First-principles data

[rev-vdW-DF2//r2SCAN+rVV10] a-InGaZnO4 (6.9 OH/nm²), reaction Ru(tmm)(CO)3 → Ru(tmm)(CO)2* + CO (Ru(tmm)(CO)3 = tricarbonyl(trimethylenemethane)ruthenium) at a full inhibitor layer of aniline (bound by aniline + OH* → C6H6N* + H2O; 4.3 per nm²), less one molecule per cell,, lateral cell area: 1.16 nm² (remark: not checked against measurements; a higher saddle may lie on the way; one patch of a glass that a learned potential made; the slab has a lower form): transition-state energy (relative to the separated reactants) = 2.49 eV, activation barrier (from the adsorbed state) = 3.06 eV, shift of the transition-state energy by the inhibitor (inhibited less uninhibited surface, each at its best site) = 1.57 eV
[ωB97M-V//r2SCAN+rVV10] a-HfO2 (6.7 OH/nm²), reaction [C2H4S2]H* + Hf(NMe2)4 → [C2H4S2]Hf(NMe2)3* + HNMe2 (Hf(NMe2)4 = tetrakis(dimethylamido)hafnium) at a full inhibitor layer of 1,2-ethanedithiol (bound by ethanedithiol + OH* → C2H5S2* + H2O; 3.3 per nm²), lateral cell area: 1.19 nm² (remark: not checked against measurements; one patch of a glass that a learned potential made): transition-state energy (relative to the separated reactants) = -0.47 eV, activation barrier (from the adsorbed state) = 0.54 eV, reaction energy (from the separated reactants to the adsorbed products) = -1.80 eV, reaction energy (from the separated reactants to the separated products) = -0.93 eV
[r2SCAN+rVV10] bare Cu(111) slab, reaction Ru(C6H6)(chd) → C12H13Ru* + H* (by C-H scission; Ru(C6H6)(chd) = (benzene)(1,3-cyclohexadiene)ruthenium) at a full inhibitor layer of butanethiol (bound by BuSH → C4H9S* + ½ H2; 6.1 per nm²), lateral cell area: 1.48 nm² (remark: not checked against measurements; a surface atom is drawn up, over an unknown barrier; from a constrained structure, not a true saddle): transition-state energy (relative to the separated reactants) = 4.61 eV, activation barrier (from the adsorbed state) = 4.99 eV, shift of the transition-state energy by the inhibitor (inhibited less uninhibited surface, each at its best site) = 4.63 eV
[r2SCAN+rVV10] bare W(110) slab, reaction ZrCp(NMe2)3 → C11H22N3Zr* + H* (by C-H scission; ZrCp(NMe2)3 = (cyclopentadienyl)tris(dimethylamido)zirconium) at a full inhibitor layer of butanethiol (bound by BuSH → C4H9S* + ½ H2; 6.1 per nm²), less one molecule per cell,, lateral cell area: 1.48 nm² (remark: not checked against measurements; from a constrained structure, not a true saddle; the reference layer relaxed to a lower form): transition-state energy (relative to the separated reactants) = 4.28 eV, activation barrier (from the adsorbed state) = 4.92 eV, shift of the transition-state energy by the inhibitor (inhibited less uninhibited surface, each at its best site) = 7.80 eV
[r2SCAN+rVV10] bare Ru(0001) slab, reaction [C4H10Si]* + Ru(tmm)(CO)3 → [C4H10Si]Ru(tmm)(CO)2* + CO (Ru(tmm)(CO)3 = tricarbonyl(trimethylenemethane)ruthenium) at a full inhibitor layer of butylsilane (bound by SiH3(nBu) → SiC4H10* + H2; 6.3 per nm²), less one molecule per cell,, lateral cell area: 1.57 nm² (remark: not checked against measurements; a structure isn't fully relaxed; from a constrained structure, not a true saddle; the reference layer relaxed to a lower form): transition-state energy (relative to the separated reactants) = 6.34 eV, activation barrier (from the adsorbed state) = 6.76 eV
[r2SCAN+rVV10] bare Mo(110), reaction InMe3 → InMe2* + Me* (InMe3 = trimethylindium) at a full inhibitor layer of butanethiol (bound by BuSH → C4H9S* + ½ H2; 5.9 per nm²), 1.54 nm² cell (remark: not checked against measurements; from a constrained structure, not a true saddle; the inhibitors move aside, over an unknown barrier; the top may be a constrained point on the way into the layer): transition-state energy (relative to the separated reactants) = 1.96 eV
[ωB97M-V//r2SCAN+rVV10] amorphous MoO3 with 4.1 OH per nm² (a model of molybdenum's native oxide), reaction O-H* + MoO2Cl2 → O-MoO2Cl* + HCl at a full inhibitor layer of ethanol (bound by EtOH + OH* → C2H5O* + H2O; 3.4 per nm²), 1.46 nm² cell (remark: not checked against measurements; from a constrained structure, not a true saddle; one patch of a glass that a learned potential made): transition-state energy (relative to the separated reactants) = 0.37 eV, activation barrier (from the adsorbed state) = 1.11 eV, shift of the transition-state energy by the inhibitor (inhibited less uninhibited surface, each at its best site) = 0.05 eV
[r2SCAN+rVV10] a-SiO2 (4.1 OH/nm²), reaction O-[C3H9Si]* + Ru(EtCp)(NC4H4) → O-Ru(NC4H4)* + [C3H9Si]EtCp (Ru(EtCp)(NC4H4) = (ethylcyclopentadienyl)(pyrrolyl)ruthenium) at a full inhibitor layer of (dimethylamino)trimethylsilane (bound by SiMe3(NMe2) + H* → SiC3H9* + C2H7N; 2.8 per nm²), less one molecule per cell,, lateral cell area: 1.45 nm² (remark: not checked against measurements; a higher saddle may lie on the way; from a constrained structure, not a true saddle; one patch of a glass that a learned potential made; the slab has a lower form): transition-state energy (relative to the separated reactants) = 3.17 eV, activation barrier (from the adsorbed state) = 3.91 eV
[rev-vdW-DF2//r2SCAN+rVV10] hydroxylated wurtzite ZnO(0001), with 5.6 bridging OH per nm², reaction O-H* + MoF6 → O-MoF5* + HF (with that O pulled off the surface in the product's settled form), 1.08 nm² cell (remark: r2SCAN+rVV10 missed its lab check on barriers; the polar slab has an unscreened field; the saddle may be that of another motion): transition-state energy (relative to the separated reactants) = -1.83 eV, largest barrier from a minimum on the path itself = 1.25 eV
[rev-vdW-DF2//r2SCAN+rVV10] pristine TiN(100), reaction Mo(CO)6 → Mo(CO)5* + CO* at a full inhibitor layer of 1-hexyne (bound by BuCCH → C6H9* + ½ H2; 5.6 per nm²), less one molecule per cell,, lateral cell area: 1.78 nm² (remark: not checked against measurements; from a constrained structure, not a true saddle): transition-state energy (relative to the separated reactants) = 1.07 eV, activation barrier (from the adsorbed state) = 1.58 eV, shift of the transition-state energy by the inhibitor (inhibited less uninhibited surface, each at its best site) = 1.64 eV
[rev-vdW-DF2//r2SCAN+rVV10] model of the native oxide film on cobalt, wurtzite CoO(0001) with bridging OH at a surface density of 5.7 nm⁻², reaction Ru(tmm)(CO)3 → Ru(tmm)(CO)2* + CO (Ru(tmm)(CO)3 = tricarbonyl(trimethylenemethane)ruthenium) at a full inhibitor layer of ethanol (bound by EtOH + OH* → C2H5O* + H2O; 5.7 per nm²), less one molecule per cell,, lateral cell area: 1.40 nm² (remark: not checked against measurements; from a constrained structure, not a true saddle; this method nearly closes the oxide's gap): transition-state energy (relative to the separated reactants) = 2.32 eV, activation barrier (from the adsorbed state) = 2.62 eV, shift of the transition-state energy by the inhibitor (inhibited less uninhibited surface, each at its best site) = 1.41 eV
[r2SCAN+rVV10] pristine NiAl(110), reaction MoCl5 → MoCl4* + Cl* at a full inhibitor layer of butanethiol (bound by BuSH → C4H9S* + ½ H2; 6.5 per nm²), less one molecule per cell,, lateral cell area: 0.92 nm² (remark: not checked against measurements; from a constrained structure, not a true saddle; the inhibitors move aside, over an unknown barrier; the reference layer relaxed to a lower form; the top may be a constrained point on the way into the layer): transition-state energy (relative to the separated reactants) = 0.12 eV
[HSE06-D3(BJ)//r2SCAN+rVV10] hydroxylated monoclinic ZrO2(-111), with 4.5 bridging OH per nm², reaction Ru(acac)3 → Ru(acac)2* + acac* (Ru(acac)3 = tris(acetylacetonato)ruthenium), 1.33 nm² cell (remark: r2SCAN+rVV10 missed its lab check on barriers): transition-state energy (relative to the separated reactants) = -0.67 eV
[optB88-vdW//r2SCAN+rVV10] disordered RuO2/Ru(0001) with 3.8 OH nm⁻², a stand-in for ruthenium's native oxide, reaction Hf(NMe2)4 → C8H23HfN4* + H* (by C-H scission; Hf(NMe2)4 = tetrakis(dimethylamido)hafnium) at a full inhibitor layer of butanethiol (bound by BuSH + OH* → C4H9S* + H2O; 3.8 per nm²), less one molecule per cell,, lateral cell area: 1.57 nm² (remark: not checked against measurements; an unconfirmed saddle; its electronic state is in doubt; one patch of a glass that a learned potential made; the reference layer relaxed to a lower form): transition-state energy (relative to the separated reactants) = 0.09 eV, shift of the transition-state energy by the inhibitor (inhibited less uninhibited surface, each at its best site) = 2.01 eV
[HSE06-D3(BJ)//r2SCAN+rVV10] bare amorphous Al2O3, reaction RuCp2 → Ru(C5H5)* + C5H5* (RuCp2 = bis(cyclopentadienyl)ruthenium), 1.11 nm² cell (remark: r2SCAN+rVV10 missed its lab check on barriers; a lower path may exist; one patch of a glass that a learned potential made): transition-state energy (relative to the separated reactants) = 1.38 eV
[HSE06-D3(BJ)//r2SCAN+rVV10] amorphous WO3 with 4.1 OH/nm² (model of the native oxide on W), reaction [C2H3O2]* + MoCl5 → Cl* + [C2H3O2]MoCl4 at a full inhibitor layer of acetic acid (bound by AcOH + OH* → C2H3O2* + H2O; 3.4 per nm²), lateral cell area: 1.46 nm² (remark: not checked against measurements; from a constrained structure, not a true saddle; one patch of a glass that a learned potential made): transition-state energy (relative to the separated reactants) = 0.68 eV, activation barrier (from the adsorbed state) = 1.99 eV